| crystal | space group | functional | result | experiment |
|---|---|---|---|---|
| MnAg2Ga | P4/mmm, no. 123 | DFT (PBEsol) | calculated density 9.147 g/cm^3; mean nearest-neighbour distance 2.749 angstrom; unit-cell parameter a 3.887 angstrom; cell parameter along the c axis 4.090 angstrom; mean Ag-site bond distance (CN = 12) 2.797 angstrom | - |
| Ta | Fm-3m, no. 225 | DFT (r2SCAN) | calculated density 16.08 g/cm^3; mean nearest-neighbour distance 2.978 angstrom; unit-cell parameter a 4.212 angstrom; mean Ta-site bond distance (CN = 12) 2.978 angstrom | Ta (Im-3m): density 16600 kg/m³ (at STP) |